Task: estimate the r²SCAN+rVV10 result for Cs2GeSbOS3I (space group P2_1, no. 4).
Answer: mass per unit volume 4.11 g cm⁻³ and crystal binding energy relative to isolated atoms 3.58 eV/atom

Q: What does r²SCAN, static, by perturbation theory give for Cs2LiVO4 (space group Cmc2_1, no. 36)?
A: The static SHG d_max (parallel polarizations) is 3.06 pm/V and the powder-averaged static SHG coefficient is 1.95 pm/V.

Q: What does r2SCAN give for α-terbium metaborate (remark: 4f levels left out)?
A: The calculated band gap is 6.34 eV.

Q: What does Meep, on r²SCAN give for Pd5GaBr2 (space group I4/mmm, no. 139)?
A: The wire grid polariser extinction ratio (ER) at 193 nm is 22.1 dB and the transmittance of the wire-grid polarizer at 193 nm is 29 %.

Q: What does Boltzmann equation in PET-MAD, on a structure that the potential relaxed and DFT didn't give for LaVO4 (space group I41/amd) (temperature: 300)?
A: The wave-like tunneling fraction of κL at room temperature from the Boltzmann transport equation with a machine learning potential is 4.89 %, the 4-phonon scattering normalised by total scattering for heat-transporting modes at room temperature (phonon Boltzmann equation, MLFF) is 10.4 %, the phonon mean free path at 50% cumulative lattice thermal conductivity at room temperature (BTE, machine-learning potential) is 28.3 nm, the MLIP lattice thermal conductivity in the a direction at room temperature from the phonon BTE is 5.41 W/m·K, the lattice thermal conductivity along the b axis at room temperature from the Boltzmann transport equation with a machine-learning potential is 5.41 W/m·K and the lattice thermal conductivity along [001] at room temperature obtained by solving the BTE with MLIP force constants is 8.82 W/m·K.

Task: estimate the r2SCAN result for AgCrP2S6 (silver chromium thiophosphate) (space group P312, no. 149).
Answer: net magnetic moment μ 0.30 μB/atom

Q: What does strained cells' stresses (r²SCAN+rVV10) give for Cs2PdI2Cl4 (space group I4/mmm, no. 139)?
A: The longitudinal elastic constant supplied to AMSET is 34 GPa.

Q: What does r2SCAN give for La5Ni2Al3 (space group Cmcm, no. 63)?
A: The mass per unit volume is 5.80 g cm⁻³, the ΔE vs. competing phases is 3 meV atom⁻¹, the crystal binding energy relative to isolated atoms is 4.39 eV/atom and the density of states at the Fermi energy is 0.84 per eV per atom.

Q: What does r²SCAN+U give for ZnNiO2 (space group R-3m, no. 166)?
A: The net magnetic moment μ is 0.00 μB/atom.

Task: estimate the HSE06 result for Na4Al3Ge3O12I (space group P-43n).
Answer: calculated band gap 4.85 eV

Q: What does r2SCAN give for the (101) Mg5Ga3 surface (space group I4/mcm, no. 140)?
A: The work function Φ is 3.77 eV.

Q: What does r²SCAN+U give for Cu2Ti3O8 (space group C2/m, no. 12)?
A: The G-modulus is 67 GPa and the modulus of elasticity is 175 GPa.

Task: estimate the HSE06 result for PdSi12As6 (space group R-3, no. 148).
Answer: calculated band gap 0.85 eV

Task: estimate the r2SCAN result for NbCo (space group Pm-3m, no. 221).
Answer: average volume per atom 14.6 A^3/atom

Q: What does r2SCAN give for Sc2MgNi (space group F-43m, no. 216)?
A: The net magnetic moment μ is 0.00 μB/atom.

Q: What does r2SCAN give for the (110) Fe7Sn surface (space group Im-3m, no. 229)?
A: The specific surface energy is 1.80 J/m^2.